Formula  Space group  Case  Functional  E(ε) − E(0) [meV atom⁻¹]  Stress along the uniaxial loading direction (positive for tension) [GPa]
monoclinic MgSbO$_2$F  P2$_1$/m, monoclinic  uniaxially strained by -1% along [001]  r2SCAN+rVV10+SOC  0.396  -0.955